Calculations on aqueous [VCl5(H2O)]⁻ (octahedral, doublet) with ωB97M-V/SMD//B3LYP-D4 with no outer waters yield a V IAO atomic charge of 1.17 e, an IAO atomic charge averaged over the Cl ligands of -0.46 e, an intrinsic atomic orbital (IAO) charge of the aqua ligand of 0.15 e, an IAO charge on the most positive H of 0.431 e and a spin population on V of 1.07.